DFT results

r2SCAN gives LiSbSr (Pnma, orthorhombic) a formation energy per atom of -1.14 eV/atom.
r2SCAN predicts that KO₁₂Sb₃Zn₄ (R3, rhombohedral) has a formation energy per atom of -1.68 eV/atom.
As measured, PbF2 (phase not stated) has a formation enthalpy of -664 kJ/mol (298 K). HSE06 predicts that lead difluoride (P2₁/m, monoclinic) has a formation energy per atom of -2.36 eV/atom.
r2SCAN gives Mg₂N₃Nb (Cc, monoclinic) a formation energy per atom of -1.22 eV/atom.
r2SCAN+rVV10 gives Br₈PdSi (P1̄, triclinic) a formation energy per atom of -0.56 eV/atom.
HSE06 gives H₈La₂Sr (Immm, orthorhombic) a formation energy per atom of -0.66 eV/atom.
r2SCAN+U gives F₆IrV (R3̄, rhombohedral) a formation energy per atom of -2.37 eV/atom.
r2SCAN+rVV10 predicts that Cs₈Se₃ (Pm3̄m, cubic) has a formation energy per atom of -1.03 eV/atom.
r2SCAN gives AlS₆Tm₃ (R3̄, rhombohedral) a formation energy per atom of -2.04 eV/atom.
PBE predicts that CoO₄Ta (I4₁md, tetragonal) has a formation energy per atom of -2.00 eV/atom.
r2SCAN gives Lu₂Pt₅Sc₂U (Cmcm, orthorhombic) a formation energy per atom of -1.23 eV/atom.
r2SCAN predicts that Au₂Y₂Zn (Immm, orthorhombic) has a formation energy per atom of -0.72 eV/atom.
r2SCAN gives CaCdSr (P4₂/mcm, tetragonal) a formation energy per atom of -0.22 eV/atom.
PBE predicts that AuPRb₂ (Cmcm, orthorhombic) has a formation energy per atom of -0.47 eV/atom.
r2SCAN predicts that Cd₂Rh₂Tl (P4/mmm, tetragonal) has a formation energy per atom of -0.10 eV/atom.
r2SCAN+rVV10 predicts that IrMo₂ (Cmcm, orthorhombic) has a formation energy per atom of -0.06 eV/atom.